DFT results

SCAN run on silicon monophosphide (SiP), As_P (site 3 of 3) in a sheet, site fraction 1/18 (remark: doubtful) finished: ionization potential = 6.06 eV
DFT-r2SCAN run on cubic germanium(II) telluride (100), 6.0 Å thick finished: ionization potential = 3.99 eV
DFT-PBEsol run on SnPt2S2TeSe3, sheet (remark: doubtful) finished: ionization potential = 5.62 eV
HSE06@PBE run on GeSiC2 (110) (I-42d), H-terminated 9.5 Å slab finished: ionization potential = 5.39 eV
DFT-PBEsol run on sodium bismuth disulfide (NaBiS2), (11-20) film, ~8 Å thick ({110} of the parent cubic lattice), outermost Bi replaced by Y finished: ionization potential = 5.06 eV
DFT-r2SCAN run on MoSSe (P63mc), sheet, 2 layers (remark: doubtful) finished: ionization potential = 4.63 eV
DFT (LDA) run on Ge6SiC (11-20) (P3m1), 9.5 Å thick finished: ionization potential = 4.40 eV
DFT-r2SCAN run on In2Ga2AlAs5 (11-20) (R3m), 6.3 Å thick finished: ionization potential = 5.30 eV
DFT-PBEsol run on ZrTiS4 (010) (P21/m), 5.5 Å thick finished: ionization potential = 6.14 eV
r2SCAN+D3(BJ) run on ZrPt2Se3Te3 (Cm), sheet, 2 layers (remark: doubtful) finished: ionization potential = 4.54 eV
HSE06@PBE run on altaite (lead monotelluride), (001) surface, 16.4 Å thick finished: ionization potential = 4.85 eV; vs lab value: PbTe (Fm-3m): ionisation energy = 5 eV (sum of gap and electron affinity)
DFT (LDA) run on Sr4MgZnN4 (100) (Cmmm), 10.8 Å thick finished: ionization potential = 2.72 eV